Computed values

[r2SCAN] Rb6Si10O23 [Amm2] (remark: without LO-TO splitting): top optical phonon = 1152 cm-1
[r2SCAN] ZrCoGa [P-62m] (remark: without LO-TO splitting): top optical phonon = 240 cm-1
[r2SCAN] AgSeO4 [C2/c] (remark: without LO-TO splitting): top optical phonon = 865 cm-1
[r²SCAN+U+rVV10] CuMn5O12 [C2/m] (remark: has imaginary modes; without LO-TO splitting): top optical phonon = 639 cm-1
[r²SCAN+rVV10] K2NiVS4 [Fddd] (remark: without LO-TO splitting): top optical phonon = 473 cm-1
[r2SCAN] Cs2WO4 [Pnma] (remark: without LO-TO splitting): top optical phonon = 938 cm-1
[r2SCAN] LiY2Ti2O5S2 [Immm] (remark: without LO-TO splitting): top optical phonon = 578 cm-1
[r2SCAN] AgMgGaF6 [P-31c] (remark: without LO-TO splitting): top optical phonon = 563 cm-1
[r²SCAN+rVV10] Ba2ZnSbN [P21/m] (remark: without LO-TO splitting): top optical phonon = 566 cm-1
[r2SCAN] SrMn2S4 [Fdd2] (remark: without LO-TO splitting): top optical phonon = 359 cm-1
[r²SCAN+rVV10] Cs2Hg3Ge2S8 [P-1] (remark: without LO-TO splitting): top optical phonon = 392 cm-1
[r²SCAN+rVV10] LiGa(NH2)4 [P21] (remark: without LO-TO splitting): top optical phonon = 3569 cm-1
[r²SCAN+U] MnNb2O6 [Pbcn] (remark: without LO-TO splitting): top optical phonon = 863 cm-1
[r2SCAN] C15 Laves phase BaPd2 (remark: without LO-TO splitting): top optical phonon = 184 cm-1
[r2SCAN] PuF3 [P63/mmc] (remark: without LO-TO splitting): top optical phonon = 475 cm-1
[r2SCAN] ordered Ba0.5Sr0.5TiO3 [P4/mmm] (remark: has imaginary modes; without LO-TO splitting): top optical phonon = 721 cm-1